Computed values

According to HSE06, a magnesium-for-zinc substitution (Mg_Zn) (6-fold site) in SrZn2 (space group P63/mmc, #194) (on 1 of 24 sublattice sites) has a substitution energy E_sub of 0.31 eV.

At the PBEsol level, a cobalt-for-platinum substitution (Co_Pt) (site 2 of 3) in La3Pt4 (space group R-3, #148) (on 1 of 16 sublattice sites) shows a substitution energy E_sub of 2.22 eV.